Simulation summary

aqueous cleavage of the Si-C bond of Si(OH)3-C≡CH (a cluster model of a low-k film, as made or after a plasma) by water, in neat water with 3 additional explicit waters, associative route
functional: r²SCAN-D4/SMD//B3LYP-D4
remark: this method missed its lab check
maximum Gibbs energy rise from the reactants or any minimum to a later transition state at 25 °C: 98.5 kJ/mol
base-10 logarithm of the per-bond Eyring rate (s⁻¹) in neat water at 25 °C: -4.5